Computed values

At the GGA-PBE level, barium monoferrite (BaFe2S4) shows an a of 7.757 Å, a lattice parameter c of 5.214 Å, a crystal density of 3.994 g/cm^3, an average nearest-neighbor distance ⟨dNN⟩ of 2.366 Å, a minimum first-shell distance around S of 2.204 Å and a largest S–ligand distance in the first coordination shell of 2.204 Å. When it is measured, a = 7.678, c = 5.292 Å (β).

At the GGA-PBEsol level, tetragonal BaSrHf2O6 (P4/mmm) (ε_biax = +1.5% in the (110) plane) shows an a of 4.136 Å, a lattice parameter c of 8.373 Å, a crystal density of 7.863 g/cm^3, an average nearest-neighbor distance ⟨dNN⟩ of 2.236 Å, a minimum first-shell distance around Hf of 2.063 Å and a largest Hf–ligand distance in the first coordination shell of 2.123 Å.

At the vdW-DF2 level, tetragonal MgO (P4/mmm) shows a calculated electronic band gap of 1.56 eV. When MgO (Fm-3m) is measured, the band gap is 7.6 eV.

At the LDA level, hexagonal MoP (P6_3/mmc) shows a D(E) averaged from about 0.2 eV below to about 0.2 eV above EF of 0.828 states/eV per atom and a ⟨vF⟩ of 4.840 10⁵ m/s.

At the PBE+U level, orthorhombic Ba4Ni6MoO16 (Fmm2) shows a volume of 18.5 Å³/atom.

According to AM05, hexagonal Ni4InBi (P-6m2) (at a pressure of 8 GPa) has a volume of 13.4 Å³/atom.

According to rev-vdW-DF2, trigonal ordered In0.5Ga0.5Se (P3m1) (uniaxially strained by +3% along [11-20]) has a volume of 27.6 Å³/atom.

According to GGA-PBEsol, a sheet of HfSeTe (+3% biaxial strain in its plane) (remark: doubtful) has an electron affinity (EA) of 4.73 eV.

According to GGA-PBEsol, tetragonal ordered SnSe0.5Te0.5 (P4/mmm) (ε_biax = +1.5% in the (100) plane) has a volume of 29.4 Å³/atom.

At the PET-OMAD-S (machine-learned potential) level, an atomically thin sheet of ScSbSeTe2 (in-plane strain: -1.2%, biaxial) shows a minimum optical phonon frequency ω_min at the Γ point (imaginary modes negative) of 45.62 cm^-1.

At the GGA-PBEsol level, hexagonal AuAg3 (P-6m2) shows a crystal density of 12.85 g/cm^3, an average nearest-neighbor distance ⟨dNN⟩ of 2.857 Å, an a of 2.857 Å, a lattice parameter c of 9.513 Å and a ⟨d⟩ from the Ag site to its 12 NNs of 2.873 Å.

At the GGA-PBE level, monoclinic GdGa2AlO6 (Cm) shows a volume of 12.1 Å³/atom.